{"compound": "cubic InAs", "space_group": "No. 216", "system": "hydrostatic tensile loading", "method": "r2SCAN", "strain energy at 12% mean linear strain [meV per atom]": 433.6, "strain energy at 14% mean linear strain [meV per atom]": 551.7, "strain energy at 16% mean linear strain [meV per atom]": 674.4, "strain energy at 18% mean linear strain [meV per atom]": 799.7}
{"compound": "tetragonal Pt2Si", "space_group": "No. 139", "system": "under [001] uniaxial tensile stress", "method": "r2SCAN", "strain energy at 15% tensile strain [meV per atom]": 159.9}